[HSE06 on r2SCAN geometries] melt-quenched amorphous InGaZnO4 (quench rate 270 K/ps), O atom (bonded to 1 In and 3 Zn at 2.01 to 2.06 Å), undefected host, quenched structure no. 5 (remark: such values missed their lab check; a learned potential made the glass; the sign means little, as η is near 1): quadrupole coupling C_Q of ¹⁷O = 1.91 MHz